tetragonal Ni2Rh4Ti2B (I4/mmm, #139), (101)-oriented surface, 8.8 Å thick layer by r²SCAN => electron work function 5.23 eV